DFT results

Ti2MoNi [Fm-3m, No. 225] / WC / electronic density of states near the Fermi level (within about 0.2 eV): 0.533 states/eV per atom / mean Fermi velocity ⟨v_F⟩: 3.384 10⁵ m/s
L12 TiPt3, -3% uniaxial strain along [110], other dimensions held / PET-OMAD-S (machine-learned potential) / total energy per atom referenced to zero strain: 18.71 meV per atom / σ (uniaxial, tension positive): -14.27 GPa
LaIrRhPt3 [Imma, No. 74] / r2SCAN+rVV10 / V/N: 18.0 Å³ per atom
ScAgHfSe4 [Imma] / DFT-r2SCAN / formation energy from the elements: -1.41 eV per atom
HfGeO4 [I-4m2], on the lattice of TiGeO4 / DFT-r2SCAN / elastic constant C33: 334.7 GPa / elastic constant C44: 9.96 GPa / isotropic Poisson ratio (VRH): 0.436
Ti2ZrRuN4 [P-6m2, No. 187] / HSE03 / V/N: 10.3 Å³ per atom
Ir2HgGa [Pm-3m] / DFT-r2SCAN / index of refraction at 193 nm: 2.485
LiSeAsS [Cm, No. 8] / DFT (LDA) / lowest q = 0 optical phonon frequency ν_opt (minus sign if imaginary): -42.49 cm^-1 / strong-absorption edge at α = 10 × 10⁴ cm⁻¹: 0.510 eV / power reflection coefficient at 589 nm: 50.91 % / index of refraction at 589 nm: 2.588 / 589 nm extinction coefficient: 2.866 / index of refraction at 193 nm: 2.042